Task: estimate the r2SCAN on r2SCAN+rVV10 geometries result for a surface O atom (bonded to H and Hf, and to Hf of the adsorbate; donating an H bond to O; 0.3 Å above the adsorbate-free surface's top heavy atom) beside intact adsorbed HfCl4 on hydroxylated monoclinic HfO2(-111), with 2.3 terminal OH and 2.3 bridging OH per nm² (coverage 0.76 per nm²) (remark: partly dissociated, with a bond stretched by over 18%; at best metastable, as a reacted form is lower; a bond of the surface opens).
Answer: Bader effective charge of oxygen in the ground state -1.32 e and q_Bader(O) with the core hole (hole charge included) -0.82 e

Q: What does r2SCAN give for the S(O)–v(Si) complex in α-quartz SiO2 (P3_221) (in the q = +2 charge state)?
A: The QTAIM charge of a single O atom 2.1 Å away from the defect centre is -1.42 e, the QTAIM charge of a single O atom 2.3 Å away from the defect centre is -1.39 e, the QTAIM charge of a single O atom 2.6 Å away from the defect centre is -1.60 e, the QTAIM charge of a single Si atom 2.8 Å away from the defect centre is 3.21 e, the ⟨q_Bader⟩ over 2 O atoms at 2.9 Å from the defect centre is -1.60 e and the QTAIM charge of a single O atom 3.0 Å away from the defect centre is -1.41 e.

Task: estimate the r2SCAN on r2SCAN+rVV10 geometries result for an O atom (bonded to C and Si, and to Al of the surface) of intact adsorbed SiMe3(OMe) on Al2O3(0001) (α phase, clean surface) (adsorbate coverage of 0.73 per nm²) (remark: at best metastable, as a reacted form is lower).
Answer: Bader effective charge of oxygen in the ground state -1.44 e, q_Bader(O) with the core hole (hole charge included) -0.84 e and screening electrons gained by the adsorbate with the core hole (Bader count, which overstates charge transfer) 0.10

Task: estimate the r2SCAN on r2SCAN+rVV10 geometries result for a surface O atom (bonded to H, Ga and In; donating an H bond to O; 0.3 Å below the adsorbate-free surface's top heavy atom) beside reacted HBr (split into Br (on Zn) and H (on O)) on bare non-crystalline InGaZnO4 (adsorbate coverage of 0.86 per nm²) (remark: one small patch, and a learned potential made the glass; other products may be lower).
Answer: Bader effective charge of oxygen in the ground state -1.25 e and q_Bader(O) with the core hole (hole charge included) -0.81 e

Q: What does r2SCAN on r2SCAN+rVV10 geometries give for an O atom (bonded to C, and to Ru of the surface) of intact adsorbed tBuCOOH on Ru(0001)-(2×2) with 0.25 ML of O in hcp sites (adsorbate coverage of 0.99 per nm²)?
A: The Bader effective charge of oxygen in the ground state is -1.21 e, the q_Bader(O) with the core hole (hole charge included) is -0.74 e and the screening electrons gained by the adsorbate with the core hole (Bader count, which overstates charge transfer) is 0.49.

Q: What does r2SCAN on r2SCAN+rVV10 geometries give for an O atom (bonded to H and O, and to Mg of the surface; donating an H bond to O; one of 2 alike) of intact adsorbed H2O2 on clean (100)-oriented MgO surface (adsorbate coverage of 0.71 per nm²)?
A: The Bader effective charge of oxygen in the ground state is -0.72 e.

Q: What does r2SCAN give for O(i) in cubic In2O3 (in the q = -2 charge state)?
A: The QTAIM charge of a single O atom 0.0 Å away from the defect centre is -1.27 e, the ⟨q_Bader⟩ over 3 In atoms at 2.1 Å from the defect centre is 1.96 e, the QTAIM charge of a single In atom 2.2 Å away from the defect centre is 1.95 e, the ⟨q_Bader⟩ over 6 O atoms at 2.6 Å from the defect centre is -1.28 e, the ⟨q_Bader⟩ over 3 O atoms at 3.5 Å from the defect centre is -1.29 e and the QTAIM charge of a single O atom 3.9 Å away from the defect centre is -1.29 e.

Q: What does r2SCAN on r2SCAN+rVV10 geometries give for a surface O atom (bonded to H and Zn; accepting 2 H bonds from O; level with the surface's top heavy atom; one of 4 alike) of hydroxylated wurtzite ZnO(10-10), with 3.0 terminal OH, 3.0 bridging OH and 3.0 H2O per nm²?
A: The Bader effective charge of oxygen in the ground state is -1.30 e and the q_Bader(O) with the core hole (hole charge included) is -0.79 e.

Q: What does r2SCAN give for Au on Hf's site in HfZrO4 (Pc) (polar orthorhombic phase, Hf and Zr in alternate (001) planes, charge -3)?
A: The QTAIM charge of a single O atom 3.6 Å away from the defect centre is -1.35 e, the QTAIM charge of a single Zr atom 3.7 Å away from the defect centre is 2.66 e, the QTAIM charge of a single Hf atom 3.8 Å away from the defect centre is 2.64 e and the QTAIM charge of a single Zr atom 3.9 Å away from the defect centre is 2.67 e.

Q: What does r2SCAN on r2SCAN+rVV10 geometries give for a surface O atom (bonded to 2 Sn, and to Mo of the adsorbate; 0.1 Å below the adsorbate-free surface's top heavy atom) beside the adsorbed product of the step MoO2Cl2 → MoO2Cl* + Cl* on bare SnO2 rutile (110) surface (adsorbate coverage of 0.78 per nm²) (remark: the product may have lower forms)?
A: The Bader effective charge of oxygen in the ground state is -1.17 e and the q_Bader(O) with the core hole (hole charge included) is -0.76 e.

Q: What does r2SCAN on r2SCAN+rVV10 geometries give for an O atom (in C5O5W; bonded to C; one of 3 alike) of reacted W(CO)6 (split into C5O5W (on W) and CO (on W)) on clean W(110) surface (adsorbate coverage of 0.88 per nm²) (remark: other products may be lower)?
A: The Bader effective charge of oxygen in the ground state is -1.11 e and the full span of initial-state O 1s XPS shifts within the set of like atoms (highest − lowest) is 0.14 eV.

Q: What does r2SCAN give for an added O atom (bonded to 6 Ti at 2.17 to 2.22 Å; 4.2 Å into the electrode from the electrode's outer plane) at O on N's site (4.2 Å into the electrode from the electrode's outer plane) in a stack of MIM structure with a monoclinic HfO2(010) dielectric, TiN(001) electrodes and 3.7 × 10¹⁴ cm⁻² of excess O (remark: one small model of the interface)?
A: The Bader atomic charge Q_B(O) in the electronic ground state is -1.47 e.

Task: estimate the r2SCAN result for Mg(Cu) in Cu2O (Pn-3m) (in the q = +1 charge state).
Answer: ⟨q_Bader⟩ over 2 O atoms at 1.7 Å from the defect centre -1.22 e, ⟨q_Bader⟩ over 2 O atoms at 2.5 Å from the defect centre -1.21 e, ⟨q_Bader⟩ over 2 Cu atoms at 2.9 Å from the defect centre 0.52 e, ⟨q_Bader⟩ over 4 Cu atoms at 3.0 Å from the defect centre 0.53 e, ⟨q_Bader⟩ over 2 Cu atoms at 3.2 Å from the defect centre 0.56 e and Bader charge of one Cu atom 3.4 Å from the defect center (lower value of the 2 types at that distance) 0.41 e

Q: What does r2SCAN give for O diffusing interstitially in Ta (Im-3m) (O in 4-fold Ta coordination at the rate-determining saddle point for three-dimensional diffusion)?
A: The net Bader charge of oxygen is -1.34 e and the Bader atomic volume of oxygen is 9.0 Å^3.

Q: What does r2SCAN give for the F(O)–F(i) complex in monoclinic ZrO2 (q = 0, 3-fold coordinated O site, host O–Zr bond lengths 2.05–2.16 Å)?
A: The QTAIM charge of a single O atom 3.1 Å away from the defect centre is -1.35 e, the Bader charge of one O atom 3.3 Å from the defect center (lower value of the 2 types at that distance) is -1.34 e, the Bader charge of one O atom 3.3 Å from the defect center (higher value of the 2 types at that distance) is -1.28 e, the QTAIM charge of a single Zr atom 3.3 Å away from the defect centre is 2.68 e, the QTAIM charge of a single O atom 3.5 Å away from the defect centre is -1.34 e and the QTAIM charge of a single O atom 3.7 Å away from the defect centre is -1.30 e.

Task: estimate the r2SCAN result for a vacancy of O next to a vacancy of Zr in ZrSiO4 (I41/amd) (charge -2, atom: O with 1 Si at 1.59 Å and 1 Zr at 2.07 Å, 2.2 Å from the defect).
Answer: ground-state partial charge on oxygen from Bader analysis -1.45 e and defect-induced change in the Bader charge on oxygen 0.03 e

Task: estimate the r2SCAN result for an O atom (bonded to 4 Al at 1.82 to 2.14 Å; 4.4 Å into the amorphous Al2O3 from the electrode's outer plane) in a stack of metal-insulator-metal stack (amorphous Al2O3, Mo(110) electrodes, O excess of 6.2 atoms/nm²) (remark: one small model of the interface; the stack has a lower, rebuilt form).
Answer: Bader atomic charge Q_B(O) in the electronic ground state -1.75 e and core-hole-induced increase in on-site electron occupation for bands within about 1 eV of E_F 0.00